{"compound": "wurtzite GaN", "system": "Sn-for-Ga substitution complexed with a Mn-for-Ga substitution, charge 0, spin 5/2, about C1 symmetry, nucleus: Ga with 4 N at 1.91 to 1.96 Å, 3.19 Å from the atom with the most spin", "method": "HSE", "remark": "the isotropic part lacks core polarization", "A_iso(⁶⁹Ga) [MHz]": 8.61, "anisotropic part (A∥ − a_iso)/2 of the ⁶⁹Ga hyperfine interaction [MHz]": 0.62}
{"compound": "the aqueous cleavage of the Si-H bond of Si(SiH3)2F-H (a cluster model of silicon) by water (helped by NH3)", "system": "3 further explicit waters, etchant at 1 mol/L, associative path", "method": "PBE0-D3(BJ)/SMD//B3LYP-D4", "remark": "this method missed its lab check; the change with temperature is unreliable", "log₁₀(k_TST/s⁻¹) per bond (80 °C, [etchant] = 1 M)": 4.9}
{"compound": "amorphous In-Ga-Zn-O (In:Ga:Zn = 4:1:1)", "system": "O atom (bonded to 1 In, 1 Ga and 1 Zn at 1.83 to 2.09 Å), defect-free, quenched sample 7", "method": "r²SCAN", "remark": "such values missed their lab check; a learned potential made the glass", "nuclear quadrupole coupling constant C_Q of ¹⁷O [MHz]": 4.62, "EFG tensor asymmetry": 0.62}
{"compound": "amorphous In-Ga-Zn-O (In:Ga:Zn = 2:1:3)", "system": "O atom (bonded to 2 In and 2 Zn; 3.48 Å from the defect) at interstitial H (charge -1; as a hydroxyl; nearest metals Zn at 2.4 Å, Zn at 2.5 Å, Ga at 2.5 Å, In at 2.8 Å and Ga at 3.0 Å)", "method": "r²SCAN", "remark": "not checked against measurements; a learned potential made the glass; metals trap two of the electrons, and in HSE06 such forms are almost never as stable as charge +1; includes a lasting rearrangement of the glass; without the cell's charged background, about 0.2 eV higher per unit of positive charge; with the core hole its sign may differ", "initial-state O 1s binding energy relative to the average for oxygen in the defect-free film [eV]": -0.06, "O 1s binding energy shift in the initial-state approximation, relative to the same atom without the defect [eV]": -0.12}
{"compound": "amorphous In-Ga-Zn-O (In:Ga:Zn = 1:1:4)", "system": "O atom (bonded to 1 In and 3 Zn at 1.96 to 2.18 Å), defect-free, quenched sample 5", "method": "r²SCAN", "remark": "such values missed their lab check; a learned potential made the glass", "nuclear quadrupole coupling constant C_Q of ¹⁷O [MHz]": -1.37, "EFG tensor asymmetry": 0.88}
{"compound": "reactant complex of Sc(N(CH₃)₂)3 + OH → Sc(CH₃NCH₂)(N(CH₃)₂)2 + H₂O (gas-phase abstraction)", "system": "doublet", "method": "PW6B95-D3(BJ)//ωB97X-D3(BJ)", "remark": "not checked against measurements", "298 K enthalpy referenced to the isolated reactants [kJ/mol]": -317.5}
{"compound": "reaction Ir(hfac)(CO)2(g) + 5/2 O2(g) → Ir(s) + 5/2 CF2O(g) + 2 CO2(g) + 5/2 CO(g) + HF(g)", "system": "hfac: hexafluoroacetylacetonate", "method": "optB88-vdW//rev-vdW-DF2", "remark": "this method missed its lab check, putting depositions too far uphill", "reaction energy without zero-point or thermal corrections [eV]": -8.51, "Gibbs reaction energy at 200 °C, all gases at 1 bar each [eV]": -12.08, "Gibbs reaction energy at 300 °C, all gases at 1 bar each [eV]": -12.78, "Gibbs reaction energy at 400 °C, all gases at 1 bar each [eV]": -13.46}
{"compound": "m-HfO₂", "system": "missing O atom complexed with a Ba-for-Hf substitution, on the O site with 3 Hf neighbours at a mean 2.08 Å, net spin 0 μB at charge +2 and 1 μB at charge +1", "method": "HISS", "remark": "one charge is never the lowest (negative U); one vibration describes it poorly; from an extrapolated curve; such values missed their lab check", "Huang–Rhys factor for lattice relaxation after the charge-state change +1 → +2, evaluated in charge state +2": 53}
{"compound": "an O vacancy with added H near the interface of amorphous HfO2 on amorphous SiO2", "system": "2.7 Å into the amorphous HfO2 from interface 1", "method": "r²SCAN", "remark": "one site in one model; a metastable level in HSE06; the glass itself may hold the carrier; the passivant doesn't stay bonded at the defect; the same calculation in HSE06 missed its lab check", "trap energy ET − EV for the +2/+1 transition, with respect to the a-HfO₂ valence band [eV]": 0.68}
{"compound": "the second transition state in the aqueous oxidation of the Ge-Ge bond of Ge(OH)2-Ge on an edge of a ten-atom cage cut from germanium and capped with H, as on a (100) face (a cluster model of germanium) by HO2⁻", "system": "3 further explicit waters, etchant at 1 mol/L, multistep oxidation; at this point: Ge-O forms, Ge-Ge breaks, O-O breaks and H transfer", "method": "B3LYP-D4/C-PCM", "distance between the central Ge and the leaving Ge [Å]": 2.622, "imag. freq. (abs. value) [cm-1]": 493}
{"compound": "HfSSe on ZrS₂ with the S plane at the interface (S-Hf-Se upward), sliding from AbC AbC to AbC BcA stacking", "system": "sites lettered from the bottom, anions in capitals, strained to a common lattice", "method": "LDA", "remark": "not checked against measurements; the LDA lacks long-range dispersion", "interlayer binding energy, AbC AbC stacking [meV/Å^2]": 12.43}
{"compound": "theta-Al2O3", "space_group": "C2/m", "system": "N on O's site next to Si on Al's site, charge 0, at a 4-fold site of O, Cs symmetry, local vibrational mode: the only one, shared by the defect's N and Si", "method": "r²SCAN", "remark": "its lab check passed, but had no case like this", "harm. freq. [cm-1]": 1030, "harmonic wavenumber for ²⁸Si → ³⁰Si isotopic substitution at the Si atom of the defect [cm-1]": 1022, "harmonic vibrational frequency with the defect's ¹⁴N replaced by ¹⁵N [cm-1]": 1009}
{"compound": "pseudomorphic Si0.5Ge0.5 on Si(001)", "system": "Ge atom (bonded to 1 Si at 2.40 Å and 2 Ge at 2.45 to 2.60 Å; 2.1 Å from the defect's centre; 4.9 Å into the Si0.5Ge0.5 from the interface) at a Ge vacancy (charge 0; 3.5 Å into the Si0.5Ge0.5 from the interface) in a stack", "method": "HSE06 ΔSCF", "remark": "atoms' shifts narrowly missed their lab check; one small model of the interface", "Ge 2p BE shift vs. the same atom without the defect [eV]": -0.08}
{"compound": "MgO", "space_group": "Fm-3m", "system": "Li on Mg's site next to N on O's site, charge 0, spin 1, about C2v symmetry, nucleus: Li with 5 O at 1.96 to 2.16 Å and 1 N at 2.28 Å, part of the defect, 2.28 Å from the atom with the most spin", "method": "r²SCAN on HSE06 geometries", "isotropic hyperfine constant a(⁷Li) [MHz]": -1.33, "⁷Li dipolar hyperfine coupling T (A∥ = a_iso + 2T) [MHz]": 2.25, "quadrupole coupling constant χ(⁷Li) [MHz]": 0.02, "Voronoi atomic spin population ρ [electrons]": 0.015}
{"compound": "a-InGaZnO₄ at a low density of 4.75 g/cm³", "system": "In atom (bonded to 5 O; 3.94 Å from the defect) at interstitial H (charge -1; as a hydroxyl; nearest metals In at 2.5 Å, Zn at 2.7 Å, Zn at 2.7 Å, In at 3.6 Å and Ga at 3.6 Å)", "method": "LAK on r²SCAN geometries", "remark": "such values missed their lab check, which had only other elements; a learned potential made the glass; metals trap two of the electrons, and in HSE06 such forms are almost never as stable as charge +1", "¹¹⁵In NQCC (C_Q) [MHz]": 94}
{"compound": "amorphous In-Zn oxide (In:Zn = 5:1)", "system": "13 O atoms (those within 4 Å of the defect) at an O vacancy (charge 0; the missing O was bonded to 3 In; nearest metals In at 1.5 Å, In at 1.9 Å, In at 2.7 Å, In at 2.8 Å and Zn at 2.9 Å)", "method": "r²SCAN", "remark": "not checked against measurements; a learned potential made the glass", "site-averaged initial-state O 1s CLBE shift relative to the same sites without the defect [eV]": 0.19}